Calculated properties

1. SrAl2C2 (P-3m1), +0.8% biaxial strain in the (0001) plane: LDA energy relative to the unstrained cell 1.648 meV/atom, mean in-plane stress, positive in tension 2.459 GPa
2. CsSbCl6 (R-3), +2.4% biaxial strain in the (0001) plane, other dimensions held: WC energy relative to the unstrained cell -0.606 meV/atom, mean in-plane stress, positive in tension 0.168 GPa
3. Cs₃AgTe (P6₃/m), -1% uniaxial strain along [0001]: r2SCAN energy relative to the unstrained cell 0.406 meV/atom, uniaxial stress, positive in tension -0.265 GPa
4. In5GaAsPSb4 (Cm), +1% uniaxial strain along [100], other dimensions held: r2SCAN energy relative to the unstrained cell 0.746 meV/atom, uniaxial stress, positive in tension 0.758 GPa
5. ordered Mg₀.₄Cd₀.₂Zn₀.₄S (I4̄m2), +3% biaxial strain in the (001) plane, other dimensions held: PET-MAD-S 1.6+D3(BJ) (machine-learned potential) energy relative to the unstrained cell 16.24 meV/atom, mean in-plane stress, positive in tension 3.785 GPa
6. TiAg₃ (P6₃/mmc), -2% biaxial strain in the (0001) plane: HSE06 (remark: doubtful) energy relative to the unstrained cell 8.723 meV/atom, mean in-plane stress, positive in tension -4.244 GPa
7. aluminum orthovanadate (F4̄3m), +1% biaxial strain in the (001) plane: MS2 energy relative to the unstrained cell 0.895 meV/atom, mean in-plane stress, positive in tension 0.718 GPa
8. SrNiSi (P4/nmm), +1% biaxial strain in the (001) plane, other dimensions held: CHGNet 0.3.0 (machine-learned potential) (remark: doubtful: it relaxed to a cell whose proportions differ from the given one's by over 8%) energy relative to the unstrained cell 1.373 meV/atom, mean in-plane stress, positive in tension 0.822 GPa
9. K2YO6I (Fm-3m), +2% biaxial strain in the (001) plane: MACE-MPA-0 (machine-learned potential) energy relative to the unstrained cell 8.632 meV/atom, mean in-plane stress, positive in tension 4.499 GPa
10. Ga₃VO₇ (R3m), +1% biaxial strain in the (11-20) plane: PET-OMat-S (machine-learned potential) energy relative to the unstrained cell 1.602 meV/atom, mean in-plane stress, positive in tension 2.049 GPa
11. YScGaN₃ (P3m1), +0.5% uniaxial strain along [1-100]: PBEsol energy relative to the unstrained cell 0.156 meV/atom, uniaxial stress, positive in tension 0.910 GPa
12. ordered In₀.₅Al₀.₅P (I4̄2d), +3% biaxial strain in the (001) plane, other dimensions held: rVV10 energy relative to the unstrained cell 19.38 meV/atom, mean in-plane stress, positive in tension 4.109 GPa
13. In₇PAs₆ (R3m), -1% uniaxial strain along [11-20]: PBEsol energy relative to the unstrained cell 0.642 meV/atom, uniaxial stress, positive in tension -0.750 GPa
14. Cu3Ti-type Cu₃Sn, +3% shear strain between [010] and [100]: MACE-MPA-0 (machine-learned potential) energy relative to the unstrained cell 1.636 meV/atom, shear stress 1.204 GPa
15. titanium nitride bromide (R3̄m), -3% uniaxial strain along [11-20], other dimensions held: r2SCAN+D3(BJ) energy relative to the unstrained cell 8.523 meV/atom, uniaxial stress, positive in tension -5.898 GPa
16. PbSnSe2 (P4/mmm), +1.6% biaxial strain in the (001) plane, other dimensions held: PET-OMAD-S (machine-learned potential) energy relative to the unstrained cell 5.547 meV/atom, mean in-plane stress, positive in tension 1.964 GPa
17. HfSn₂Se₆ (R3̄), +2.4% uniaxial strain along [11-20]: BEEF-vdW energy relative to the unstrained cell 3.578 meV/atom, uniaxial stress, positive in tension 1.604 GPa
18. Ba₂Nb₂O₇ (C2/m), +3% uniaxial strain along [010], other dimensions held: LDA energy relative to the unstrained cell 3.647 meV/atom, uniaxial stress, positive in tension 2.020 GPa
19. sodium metagallate (R3̄m), +1% biaxial strain in the (0001) plane: PET-OMat-S (machine-learned potential) energy relative to the unstrained cell 2.071 meV/atom, mean in-plane stress, positive in tension 3.064 GPa
20. ordered Cd₀.₅Hg₀.₅S₀.₅Te₀.₅ (R3m), -3.6% biaxial strain in the (10-10) plane, other dimensions held: rev-vdW-DF2 energy relative to the unstrained cell 25.65 meV/atom, mean in-plane stress, positive in tension -3.957 GPa
21. scandium orthovanadate (P2/c), -2.4% uniaxial strain along [010], other dimensions held: PET-MAD-S 1.6+D3(BJ) (machine-learned potential) energy relative to the unstrained cell 3.811 meV/atom, uniaxial stress, positive in tension -5.328 GPa
22. TiCoGe (P6̄2m), +3.6% biaxial strain in the (0001) plane: BEEF-vdW (remark: doubtful) energy relative to the unstrained cell 15.23 meV/atom
23. BaSnF6 (R-3m), +1% uniaxial strain along [11-20]: SevenNet-0 (machine-learned potential) energy relative to the unstrained cell 0.239 meV/atom, uniaxial stress, positive in tension 0.483 GPa
24. antifluorite dimagnesium silicide, +3% biaxial strain in the (110) plane: WC energy relative to the unstrained cell 14.28 meV/atom, mean in-plane stress, positive in tension 3.452 GPa
25. ordered Ga₀.₂₅Al₀.₇₅N (P4̄3m), +1.5% biaxial strain in the (111) plane, other dimensions held: r2SCAN energy relative to the unstrained cell 7.459 meV/atom, mean in-plane stress, positive in tension 7.546 GPa
26. chalcopyrite copper aluminum selenide, +1.5% uniaxial strain along [110]: PET-OMat-S (machine-learned potential) energy relative to the unstrained cell 1.145 meV/atom, uniaxial stress, positive in tension 1.074 GPa
27. CuAgB₂S₂Se₂ (C2), +1.6% biaxial strain in the (010) plane, other dimensions held: r2SCAN energy relative to the unstrained cell 5.408 meV/atom, mean in-plane stress, positive in tension 3.155 GPa
28. Na₂GeN₂ (I4/mmm), +0.75% biaxial strain in the (100) plane: CHGNet 0.3.0 (machine-learned potential) energy relative to the unstrained cell 0.435 meV/atom, mean in-plane stress, positive in tension 0.612 GPa
29. 3R-silver aluminium oxide, -0.75% biaxial strain in the (10-10) plane: PET-MAD-S 1.6 (machine-learned potential) energy relative to the unstrained cell 1.579 meV/atom, mean in-plane stress, positive in tension -3.148 GPa
30. Y2ScInN4 (P4/mmm), -1.5% biaxial strain in the (001) plane: vdW-DF3-opt1 energy relative to the unstrained cell 7.652 meV/atom, mean in-plane stress, positive in tension -6.178 GPa
31. ordered ZnS₀.₂₅Se₀.₂₅Te₀.₅ (Cm), -1.5% uniaxial strain along [010]: Stillinger-Weber (force field) energy relative to the unstrained cell 2.015 meV/atom, uniaxial stress, positive in tension -1.761 GPa
32. TiRuAl₂ (F4̄3m), +2.4% biaxial strain in the (001) plane, other dimensions held: PBEsol energy relative to the unstrained cell 16.75 meV/atom, mean in-plane stress, positive in tension 7.492 GPa